Calculated properties

## platinum dialuminide in Fm3̄m, vacancy-mediated Sc diffusion, on Al's site, paired with a vacancy of Al
PBEsol on r2SCAN geometries results
remark: the same calculation in r2SCAN missed its lab check
activation energy of diffusion at a fixed vacancy concentration: 0.75 eV

## gaseous Ti(NMe2)3(OSiH3), name: tris(dimethylamido)(siloxo)titanium
binary-encounter-Bethe (BEB) theory on Hartree-Fock orbitals with an ωB97M-V threshold results
remark: not checked against measurements
total EI cross section (50 eV): 29.8 Å²
total EI cross section (70 eV): 31.9 Å²
total EI cross section (100 eV): 31.3 Å²
total EI cross section (200 eV): 25.1 Å²
total EI cross section (500 eV): 14.8 Å²
total EI cross section (1000 eV): 9.01 Å²

## alpha-gallium nitride, defect pair of a Be-on-Ga substitution and a Sn-on-Ga substitution, charge 0, atom: Sn with 4 N at 2.03 to 2.08 Å, part of the defect
PBEsol ΔSCF on r2SCAN geometries results
remark: such values missed their lab check, which had only other elements
Sn 3d XPS chemical shift vs. Sn on the Ga site (q = +1): -0.47 eV

## Cu/Co(2 ML)/Rh(111) (single adatom, pseudomorphic film)
r2SCAN+rVV10 results
remark: this method missed its lab check on metal adatoms; a lower site may have been missed; the adatom is metastable, as it's lower once it enters or rearranges the surface; the added element's arrangement is assumed
adatom binding energy relative to the free atom (negative = bound): -3.431 eV

## zirconium carbide in Fm3̄m, in tension along [100], other stresses relaxed
r2SCAN meta-GGA results
remark: past the first instability in r2SCAN
d(Zr–C) of the most stretched bond at tensile strain ε = 25%: 2.945 Å
d(Zr–C) of the most stretched bond at tensile strain ε = 27.5%: 3.004 Å

## HfSiO4 in I41/amd, Sn on Hf's site, net spin 1 μB at charge -1 and 0 μB at charge -2
r2SCAN meta-GGA results
remark: one charge is never the lowest (negative U); such barriers missed their lab check, and real ones can be far lower
height of the crossing point above the initial-state minimum in the configuration coordinate diagram, electron capture at q = -1: 0.04 eV
activation barrier for capture of an electron at charge -1, Marcus model: 0.04 eV
Eb,p (classical, CC diagram, q = -2 before capture): 2.50 eV
nonradiative hole capture barrier in the Marcus approximation, charge state -2 before capture: 2.01 eV

## monoclinic hafnium oxide in P2₁/c, defect pair of a Sn-on-Hf substitution and a Sn-on-Hf substitution, charge +1, spin 1/2, about C1 symmetry, nucleus: Sn with 7 O at 2.03 to 2.36 Å, part of the defect, 2.17 Å from the atom with the most spin
DD-PBE0 on HSE06 geometries results
remark: the isotropic part lacks core polarization
isotropic component of the tin-119 hyperfine tensor: 125 MHz
anisotropic ¹¹⁹Sn hyperfine coupling constant b (A∥ = a + 2b): 4.96 MHz

## solid Sc(C13H28N3)3 (C13H28N3 has SMILES CC(C)N=C([N-]C(C)C)N(C(C)C)C(C)C), molecular crystal, space group P21/c, 4 formula units per primitive cell, hypothetical packing copied from the Ce analogue
rev-vdW-DF2 results
mean Sc-N bond length: 2.250 Å
shortest non-bonded C...H distance between molecules: 2.70 Å
smallest intermolecular H–H separation: 2.15 Å
smallest intermolecular C–C separation: 3.51 Å